{"compound": "non-crystalline InGaZnO4", "system": "O atom (bonded to 1 In, 1 Ga and 2 Zn at 1.89 to 2.34 Å), pristine structure from quench run 2", "method": "HSE06 on r²SCAN geometries", "remark": "such values missed their lab check; a learned potential made the glass", "quadrupole coupling C_Q of ¹⁷O [MHz]": 3.77}
{"compound": "amorphous oxide of Ga and Zn in the atomic ratio 1:2", "system": "O atom (bonded to 1 Ga and 3 Zn at 1.85 to 2.06 Å), pristine structure from quench run 2", "method": "HSE06 on r²SCAN geometries", "remark": "such values missed their lab check; a learned potential made the glass", "quadrupole coupling C_Q of ¹⁷O [MHz]": -3.84}
{"compound": "a-InGaZnO (In:Ga:Zn = 4:2:3)", "system": "O atom (bonded to 2 In and 1 Zn; 3.27 Å from the defect) at interstitial H (charge +1; as a hydroxyl; nearest metals Zn at 2.4 Å, In at 2.4 Å, In at 2.7 Å, In at 2.8 Å and In at 3.0 Å)", "method": "HSE06 on r²SCAN geometries", "remark": "such values missed their lab check; a learned potential made the glass", "quadrupole coupling C_Q of ¹⁷O [MHz]": 5.14}
{"compound": "a-InGaZnO (In:Ga:Zn = 2:1:2)", "system": "O atom (bonded to 1 In, 1 Ga and 1 Zn; 3.13 Å from the defect) at interstitial H (charge -1; as H on metal; nearest metals Zn at 1.8 Å, In at 1.9 Å, Zn at 2.4 Å, In at 3.3 Å and Zn at 3.4 Å)", "method": "HSE06 on r²SCAN geometries", "remark": "such values missed their lab check; a learned potential made the glass; usually not the lowest form at this charge", "quadrupole coupling C_Q of ¹⁷O [MHz]": 4.49}
{"compound": "amorphous In-Ga-Zn oxide (In:Ga:Zn = 1:2:1)", "system": "O atom (neighbours Ga at 1.95 Å (which has 5 O), Ga at 2.09 Å (5 O), In at 2.13 Å (4 O), In at 2.32 Å (6 O); 2.85 Å from the defect) at interstitial H (charge -1; as H on metal; nearest metals In at 1.8 Å, In at 2.6 Å, In at 3.2 Å, In at 3.4 Å and Ga at 3.4 Å)", "method": "HSE06 on r²SCAN geometries", "remark": "such values missed their lab check; a learned potential made the glass; usually not the lowest form at this charge", "quadrupole coupling C_Q of ¹⁷O [MHz]": -2.98, "field-gradient asymmetry η": 0.35}
{"compound": "a-InGaZnO (In:Ga:Zn = 2:2:1)", "system": "O atom (bonded to 1 In, 1 Ga and 1 Zn at 1.80 to 2.08 Å), pristine structure from quench run 8", "method": "LAK on r²SCAN geometries", "remark": "such values missed their lab check; a learned potential made the glass", "quadrupole coupling C_Q of ¹⁷O [MHz]": 4.80}
{"compound": "non-crystalline In2O3", "system": "O atom (bonded to 3 In; 3.64 Å from the defect) at an O vacancy holding two H (charge 0; as two H on metals; the missing O was bonded to 4 In; nearest metals In at 2.0 Å, In at 2.1 Å, In at 2.9 Å, In at 3.2 Å and In at 3.6 Å)", "method": "DFT-r2SCAN", "remark": "such values missed their lab check; a learned potential made the glass; the structure isn't a minimum in HSE06", "quadrupole coupling C_Q of ¹⁷O [MHz]": 5.19, "field-gradient asymmetry η": 0.88}
{"compound": "a-InGaZnO (In:Ga:Zn = 3:1:2)", "system": "O atom (bonded to 1 In, 1 Ga and 2 Zn; 2.96 Å from the defect) at interstitial H (charge -1; as H on metal; nearest metals Zn at 1.6 Å, In at 2.1 Å, Zn at 2.6 Å, Zn at 2.7 Å and Zn at 3.1 Å)", "method": "DFT-r2SCAN", "remark": "such values missed their lab check; a learned potential made the glass; usually not the lowest form at this charge", "quadrupole coupling C_Q of ¹⁷O [MHz]": -2.77, "field-gradient asymmetry η": 0.46}